{"compound": "GdHICl", "space_group": "P6_3mc", "method": "r2SCAN+rVV10", "largest spin moment within a sphere [μB]": 6.87, "best other order less best altermagnet [meV per magnetic atom]": -3.0}
{"compound": "ordered Sc2Mg0.5Zn0.5", "space_group": "P4/mmm", "method": "DFT-r2SCAN", "largest spin moment within a sphere [μB]": 0.43}
{"compound": "VCrPd", "space_group": "P4/nmm", "method": "DFT-r2SCAN", "largest spin moment within a sphere [μB]": 2.31}
{"compound": "ZnPdScO4", "space_group": "C2/c", "method": "DFT-r2SCAN", "largest spin moment within a sphere [μB]": 0.53, "best other order less best altermagnet [meV per magnetic atom]": -25}
{"compound": "Li2AgHgF8", "space_group": "P-1", "method": "DFT-r2SCAN", "largest spin moment within a sphere [μB]": 0.31}
{"compound": "Ni5SnTe2", "space_group": "I4/mmm", "method": "r2SCAN+rVV10", "largest spin moment within a sphere [μB]": 0.19}
{"compound": "CaMoF6", "space_group": "C2/m", "method": "r2SCAN+U", "largest spin moment within a sphere [μB]": 1.10}
{"compound": "Cr2NiPt6", "space_group": "Fmmm", "method": "DFT-r2SCAN", "largest spin moment within a sphere [μB]": 2.77}
{"compound": "TaFeRuIr", "space_group": "Pmmm", "method": "DFT-r2SCAN", "largest spin moment within a sphere [μB]": 2.97}
{"compound": "ScMn2BC", "space_group": "Cmcm", "method": "DFT-r2SCAN", "largest spin moment within a sphere [μB]": 1.55, "best other order less best altermagnet [meV per magnetic atom]": -57}
{"compound": "CoGeIrO6", "space_group": "P-31c", "method": "r2SCAN+U", "largest spin moment within a sphere [μB]": 2.61, "best other order less best altermagnet [meV per magnetic atom]": -70}
{"compound": "MnCo5Zn6", "space_group": "Immm", "method": "DFT-r2SCAN", "largest spin moment within a sphere [μB]": 3.57}